r²SCAN predicts that SnAl4Pd3La2 in P-4m2, tetragonal has an electrons per atom (filled shells, Al 3p) of 2.1, a band centre from the Fermi level (filled shells, Al 3p) of -2.65 eV, an electrons per atom (filled shells, Sn 5s) of 1.2, a band centre from the Fermi level (filled shells, Sn 5s) of -8.15 eV, an electrons per atom (filled shells, Sn 5p) of 2.8 and a band centre from the Fermi level (filled shells, Sn 5p) of -3.49 eV.
r²SCAN predicts that ScCuSrSe3 in Cmcm, orthorhombic has an electrons per atom (filled shells, Cu 3d) of 9.7, a band centre from the valence band top (filled shells, Cu 3d) of -2.20 eV, an electrons per atom (filled shells, Sc 3d) of 1.7, an electrons per atom (filled shells, Se 4p) of 5.0 and a band centre from the valence band top (filled shells, Se 4p) of -3.09 eV.
r2SCAN+U gives SnW(PO4)2 in C2/m an electrons per atom (filled shells, Sn 5s) of 1.9, a band centre from the valence band top (filled shells, Sn 5s) of -4.32 eV, an electrons per atom (filled shells, Sn 5p) of 0.8, a band centre from the valence band top (filled shells, Sn 5p) of -5.13 eV, an electrons per atom (filled shells, W 5d) of 3.5 and a band centre from the valence band top (filled shells, W 5d) of -4.11 eV.
r²SCAN predicts that ZnPdLaSi2 in I-4m2, tetragonal has an electrons per atom (filled shells, La 5d) of 2.4, a band centre from the Fermi level (filled shells, La 5d) of -2.78 eV, an electrons per atom (filled shells, La 4f) of 0.2, a band centre from the Fermi level (filled shells, La 4f) of -2.06 eV, an electrons per atom (filled shells, Pd 4d) of 9.3 and a band centre from the Fermi level (filled shells, Pd 4d) of -3.69 eV.
r2SCAN+U gives InMnAgCl6 in P42nm, tetragonal an electrons per atom (filled shells, In 5p) of 1.4, an electrons per atom (filled shells, Cl 3p) of 5.5 and a band centre from the valence band top (filled shells, Cl 3p) of -2.71 eV.
r²SCAN gives Sn4Zr3Sb2 in C2, monoclinic an electrons per atom (filled shells, Sb 5s) of 1.6, a band centre from the Fermi level (filled shells, Sb 5s) of -9.80 eV, an electrons per atom (filled shells, Sb 5p) of 3.3 and a band centre from the Fermi level (filled shells, Sb 5p) of -3.68 eV.
r²SCAN gives AlAsTe in Pca21, orthorhombic an electrons per atom (filled shells, Al 3p) of 1.9, an electrons per atom (filled shells, As 4s) of 1.6, a band centre from the valence band top (filled shells, As 4s) of -10.93 eV, an electrons per atom (filled shells, As 4p) of 3.6, a band centre from the valence band top (filled shells, As 4p) of -3.19 eV and an electrons per atom (filled shells, Te 5s) of 1.7.
r2SCAN+rVV10 gives LiMgScBr6 in P-31c an electrons per atom (filled shells, Sc 3d) of 1.5, an electrons per atom (filled shells, Br 4p) of 5.6 and a band centre from the valence band top (filled shells, Br 4p) of -1.69 eV.
r²SCAN predicts that InAu3Cu in Pmmn, orthorhombic has an electrons per atom (filled shells, Cu 3d) of 9.8, a band centre from the Fermi level (filled shells, Cu 3d) of -2.27 eV, an electrons per atom (filled shells, Au 5d) of 9.7, a band centre from the Fermi level (filled shells, Au 5d) of -4.79 eV, an electrons per atom (filled shells, In 5s) of 1.3 and a band centre from the Fermi level (filled shells, In 5s) of -5.70 eV.
r²SCAN gives BeCaAsF in P4/nmm, tetragonal an electrons per atom (filled shells, As 4s) of 1.4, a band centre from the valence band top (filled shells, As 4s) of -10.55 eV, an electrons per atom (filled shells, As 4p) of 4.1, a band centre from the valence band top (filled shells, As 4p) of -2.69 eV, an electrons per atom (filled shells, F 2p) of 5.8 and a band centre from the valence band top (filled shells, F 2p) of -6.55 eV.
r²SCAN gives InZn2Pd5Ca2 in P4/mbm, tetragonal an electrons per atom (filled shells, Pd 4d) of 9.5, a band centre from the Fermi level (filled shells, Pd 4d) of -2.96 eV, an electrons per atom (filled shells, Zn 3d) of 10, a band centre from the Fermi level (filled shells, Zn 3d) of -7.45 eV, an electrons per atom (filled shells, In 5s) of 1.3 and a band centre from the Fermi level (filled shells, In 5s) of -5.78 eV.
r²SCAN predicts that GaAu2Ba in Pmmn, orthorhombic has an electrons per atom (filled shells, Ga 4p) of 2.6 and a band centre from the Fermi level (filled shells, Ga 4p) of -2.95 eV.